DFT results

Compound, Space group, Case, Theory, Remark, Result
amorphous Al2O3 with 7.2 OH per nm², -, "MoO2Cl2 adsorbed on a full inhibitor layer of iodoethane (bound by EtI + H* → C2H5* + HI; 4.5 per nm²), 1.11 nm² cell", transition-state theory on ωB97M-V//r2SCAN+rVV10, not checked against measurements; one patch of a glass that a learned potential made; the slab has a lower form; with estimated vibrations, Arrhenius activation energy of molecular desorption (400 °C) 1.06 eV; log10 of the rate constant of molecular desorption in s⁻¹ (250 °C) 7.9; log10 of the rate constant of molecular desorption in s⁻¹ (400 °C) 10.2; log10 of the rate constant of molecular desorption in s⁻¹ (550 °C) 11.6
H adsorbed on Ni/Si-terminated NiSi(111), -, "axes b < a < c, 1.3 H atoms/nm², most stable site", rev-vdW-DF2, this method missed its lab check on pure metals, "adsorption energy (H taken from gaseous ½ H2, negative if exothermic) -0.63 eV"
Si, Fd-3m, "Ga_Si at the (111) extrinsic stacking fault, q = 0, with its own carrier (heavy-doping limit), referenced to the same site in the bulk", r2SCAN (VASP), not checked against measurements, "site energy (1.2 Å from the fault's middle, in cubic stacking) -0.070 eV; site energy (2.0 Å from the fault's middle, in hexagonal stacking) -0.086 eV; site energy (4.3 Å from the fault's middle, in hexagonal stacking) -0.078 eV; site energy (5.1 Å from the fault's middle, in cubic stacking) -0.056 eV; site energy (13.8 Å from the fault's middle, in cubic stacking) 0.000 eV"
"vacancy-compensated Ba-doped Pca2₁ ZrO2, Ba on 3.12% of cation sites and vacancies on 1.56% of O sites", -, "(111) film, biaxial strain ε = -3%, one quasi-random cation arrangement in a Zr31BaO63 cell", r2SCAN+rVV10, -, volume per cation site 32.98 Å³; mean polar displacement of the anions from their fluorite sites 0.319 Å; mean in-plane stress (positive if tensile) -12.5 GPa
amorphous Ga2O3, -, "Ga atom (bonded to 4 O; 3.43 Å from the defect) at an O vacancy (charge 0; the missing O was bonded to 4 Ga; nearest metals Ga at 1.5 Å, Ga at 1.8 Å, Ga at 2.3 Å, Ga at 2.3 Å and Ga at 3.4 Å)", LAK on r2SCAN geometries, such values missed their lab check; a learned potential made the glass, quadrupole coupling C_Q of ⁷¹Ga -22.6 MHz
bare W(110), -, "(cyclopentadienyl)tris(dimethylamido)hafnium adsorbed on a full inhibitor layer of ethanol (bound by EtOH → C2H5O* + ½ H2; 6.7 per nm²), less one molecule per cell,, 1.48 nm² cell", r2SCAN+rVV10, not checked against measurements; the reference layer relaxed to a lower form, molecular adsorption energy (negative if bound) -0.80 eV
wurtzite AlN co-doped with Si on 4.17% of cation sites and C on 4.17% of anion sites, -, "stress-free, Al46Si2C2N46 SQS supercell, one configuration, monodomain", DFT (PBEsol), not checked against measurements, "piezoelectric constant e33 1.60 C/m²; piezoelectric constant e31 -0.63 C/m²; piezoelectric constant e15 -0.33 C/m²; piezoelectric constant e31,f of a clamped film -1.11 C/m²"
amorphous indium gallium zinc oxide with an atomic ratio of In:Ga:Zn = 1:3:2, -, "Ga atom (bonded to 4 O; 3.59 Å from the defect) at interstitial H (charge +1; as a hydroxyl; nearest metals Ga at 2.3 Å, Zn at 2.4 Å, Ga at 3.3 Å, Zn at 3.3 Å and Zn at 3.4 Å)", HSE06 on r2SCAN geometries, such values missed their lab check; a learned potential made the glass, quadrupole coupling C_Q of ⁷¹Ga -13.3 MHz